* wurtzite GaN in P63mc, #186, Co-for-Ga substitution (CoGa), charge -1, spin 3/2, about C3v symmetry, nucleus: Ga with 4 N at 1.91 to 1.97 Å, 3.17 Å from the atom with the most spin, mean of 3 alike: DD-PBE0 on HSE06 geometries (remark: the isotropic part lacks core polarization) Fermi contact term for ⁶⁹Ga 3.70 MHz, ⁶⁹Ga anisotropic hyperfine parameter b (A∥ = a + 2b) 0.63 MHz